Q: What does DFT-PBEsol give for a thin (001)-oriented layer of ScSe₂ (thickness ≈ 10 Å, Te substituted for the outermost Se)?
A: The calculated direct band gap is 0.467 eV.